First-principles data

a shorted capacitor of polar (Pca21) Hf0.5Zr0.5O2 (001) between Pd(110) electrodes, 8 cation planes thick, ordered alloy, fcc Pd strained to fit the film, abrupt single-domain model, polarization counted from cubic fluorite; TASK on r²SCAN+rVV10 geometries (remark: the same calculation in r2SCAN+rVV10 missed its lab check; an electrode reconstructed; includes any change in the interface's bonding); change in electron Schottky barrier height on polarization reversal (P away from minus toward the electrode): -0.50 eV
bare W(110) surface, C atom (bonded to 2 O and C, and to W of the surface) of intact adsorbed CF3COOH, adsorbed at a surface density of 0.88 × 10¹⁴ per cm²; r²SCAN+rVV10; shortest C-O bond distance: 1.43 angstrom; largest bonded C–O distance: 1.45 angstrom; C–C bond length: 1.52 angstrom; C–W bond length to the surface: 2.20 angstrom; perpendicular height above the outermost heavy atom of the adsorbate-free substrate: 1.9 angstrom
Ta-O bond breaking by H₃PO₄(aq) in Ta₂O₅ modeled as a TaO(OH)₂-OTaO(OH)₂ cluster, 3 additional explicit waters, etchant concentration 1 mol/L, via initial coordination of the entering group to the metal; ωB97M-V/SMD//B3LYP-D4 (remark: this method missed its lab check; the change with temperature is unreliable; the metal has fewer neighbors than in many solids, so may react far more easily than its film; the metal may hold too few waters; ωB97M-V's barriers on metals are below measured ones; forms with a further bridge, which can be much lower, were left out); Gibbs energy of activation at 80 °C taken as the largest increase from the reactants or any preceding minimum: 61.9 kJ/mol; log₁₀(k_TST/s⁻¹) per bond (80 °C, [etchant] = 1 M): 3.7; Gibbs energy of activation at 160 °C taken as the largest increase from the reactants or any preceding minimum: 64.3 kJ/mol; log₁₀(k_TST/s⁻¹) per bond (160 °C, [etchant] = 1 M): 5.2
S/Rh(111) with 4.0 S atoms nm⁻² adsorbed on the originally clean surface, removal of one surface atom as Rh(g), cell area 0.75 nm²; RPBE//r²SCAN+rVV10 (remark: not checked against measurements; an upper bound; r2SCAN+rVV10's magnetism here may be an artefact); E_rem, lowest value among the sites found, any ligands sourced from the surface: 6.44 eV
4H-SiC, B_C-Mg_Si pair, hexagonal (h) Si site and quasicubic (k) C site, spin moment 2 μB (q = +1) and 1 μB (q = 0), metastable at q = +1; HISS (remark: one charge is never the lowest (negative U)); mass-weighted structural difference ΔQ = (Σ mi ΔR_i²)^½ between charge states +1 and 0: 0.88 amu^½ Å; maximum displacement of any atom between the q = +1 and q = 0 geometries: 0.07 angstrom
SrO-terminated tetragonal SrTiO₃(001), initially clean, with 0.8 HF nm⁻² adsorbed, cell area 1.21 nm²; HSE06//r²SCAN+rVV10; valence band edge of the top half of the slab, referenced to the vacuum level: -5.31 eV; conduction band minimum of the slab's upper half relative to vacuum: -1.67 eV
amorphous oxide with a metal composition of In:Ga:Zn = 3:2:1, O atom (of a hydroxyl; neighbours Ga at 1.95 Å (which has 4 O), In at 2.20 Å (5 O), In at 2.35 Å (6 O); H at 0.990 Å; 0.99 Å from the defect) at interstitial H (charge +1; as a hydroxyl; nearest metals Ga at 2.4 Å, In at 2.5 Å, In at 2.8 Å, In at 2.9 Å and In at 3.0 Å); r²SCAN with a full core hole (remark: such values missed their lab check; a learned potential made the glass); O K-edge absorption onset shift relative to the same atom without the defect: 2.01 eV; O K-edge XANES centroid shift (same atom, with defect minus without): 1.01 eV
a single Hf adatom at an A step (with a square microfacet) of Ag(111); r²SCAN+rVV10 (remark: the adatom is metastable, as it's lower once it enters or rearranges the surface); distance to the nearest Ag atom at the step's foot: 2.69 angstrom; QTAIM charge at the foot of the step: 1.30 e; magnitude of the Hirshfeld-partitioned spin moment at the step foot: 0.00 μ_B